Computed values

Experiment gives TaFe2 (P63/mmc) a = 4.81, c = 7.86 Å (C14). At the DFT (PBEsol) level, TaFe2 (P63/mmc) shows a cell parameter along the c axis of 7.734 Å. According to LAK, YAu3 (Pmmn) has an a-axis lattice constant of 5.098 Å, a cell length b of 6.535 Å and a cell parameter along the c axis of 5.192 Å. According to MS2, C14 TiCr2 (P63/mmc) has a spin moment per Ti atom of 0.00 Bohr magnetons and a spin moment per Cr atom of 0.00 Bohr magnetons. According to r2SCANh, Ba2SmInTe5 (Cmc21) (remark: 4f levels left out) has a calculated smallest valence-to-conduction band separation at the same k-point of 1.54 eV.